At the r²SCAN+rVV10 level, the etch step *NiCl + *Cl → NiCl2(g) (the Ni is an adatom, and takes Cl from the terrace) on Ni(111) with 4.8×10¹⁴ Cl/cm² on its terrace (periodic surface cell, 0.83 nm² in area) (remark: the saddle may be that of another motion) shows a Ni-Cl distance at the transition state (a bond that the reaction forms) of 3.51 Å, a Ni-Cl distance at the transition state (a bond that the reaction breaks, shorter of two) of 2.25 Å, a Ni-Cl distance at the transition state (a bond that the reaction breaks, longer of two) of 2.89 Å and a lower bound on the transition state's imaginary frequency of 85 cm-1.